With SCAN, we obtain for Ba2AuO2Br (#166) a m_e* of 0.62 m₀.